First-principles data

At the DFT-HSE06 level, a Biᵢ center in AgBi₃O₁₀P₂ [P1] shows an ε(+3/+1) − Ev of 2.21 eV and an Ec − ε(+3/+1) of 1.51 eV. According to DFT-HSE06, a Mg_Cu center in SnZnCuAgTe₄ [I4̄] has an ε(+1/0) − Ev of 0.44 eV and an Ec − ε(+1/0) of 0.00 eV. At the DFT-HSE06 level, a V_In center in cubic indium(III) oxide (on the 24d position, fractional coordinates 0.28, 0, 0.25) (remark: further charges may be stable) shows an ε(-1/-3) − Ev of 2.12 eV and an Ec − ε(-1/-3) of 0.48 eV. According to r²SCAN+rVV10 with HSE06 band edges, a V_Mg center in ordered Mg₀.₂Cd₀.₈Te [R3m] has an ε(-1/-2) − Ev of 0.80 eV and an Ec − ε(-1/-2) of 0.98 eV. According to DFT-HSE06, a K_Ba center in PdLa₂BaO₅ [P4/mbm] (remark: further charges may be stable) has an ε(0/-1) − Ev of 0.41 eV and an Ec − ε(0/-1) of 3.87 eV. According to r²SCAN with HSE06 band edges, a V_O center in YLa₃O₆ [R3̄] (frac. coords [0.03, 0.21, 0.41], Wyckoff symbol 18f) (remark: further charges may be stable) has an ε(+2/+1) − Ev of 2.94 eV, an Ec − ε(+2/+1) of 2.44 eV, an ε(+1/0) − Ev of 4.16 eV and an Ec − ε(+1/0) of 1.22 eV. According to DFT-HSE06, a Cl_O center in Mo₂Zn₃O₉ [P2₁/m] (at (0.58, 0.25, 0.16) on a 2e lattice site) (remark: further charges may be stable) has an ε(+1/0) − Ev of 3.01 eV and an Ec − ε(+1/0) of 1.49 eV. At the DFT-HSE06 level, a Ca_Y center in cubic yttria [Ia3̄] shows an ε(0/-1) − Ev of 0.60 eV and an Ec − ε(0/-1) of 5.06 eV. At the DFT-HSE06 level, a Ti_Mg-V_Mg pair in rock salt magnesium oxide shows an ε(-1/-2) − Ev of 5.85 eV and an Ec − ε(-1/-2) of 0.70 eV. According to DFT-HSE06, a La_Ba center in MgBaTe₂ [Pnma] has an ε(+1/0) − Ev of 1.93 eV and an Ec − ε(+1/0) of 0.02 eV. At the r²SCAN with HSE06 band edges level, a V_Ba center in Al₄BaO₇ [Pmn2₁] shows an ε(-1/-2) − Ev of 2.25 eV and an Ec − ε(-1/-2) of 3.81 eV. According to r²SCAN+rVV10 with HSE06 band edges, a Hᵢ center in zinc blende magnesium telluride has an ε(+1/-1) − Ev of 1.46 eV and an Ec − ε(+1/-1) of 1.87 eV.